Computed values

crystal, space group, system, functional, remark, specific surface energy [J m-2]
Ir5MoTi4, P4/mmm, "(1 0 1) surface plane, film 8.5 angstroms in thickness", r²SCAN+SOC, doubtful: it includes the strain energy of another functional's geometry, 2.72
MnFe2, Fmmm, "(001) surface, 17.9 Å film", WC, doubtful: it includes the strain energy of another functional's geometry, 2.92
Ti4CuGaN2, P-6m2, "(11-20) surface, 5.9 Å film", HSE06 hybrid DFT, doubtful: it includes the strain energy of another functional's geometry, 2.15
SrMgZn2F8, Cmmm, "(010) surface, 10.6 Å film", PET-MAD-S 1.6 (machine-learned potential), -, 0.48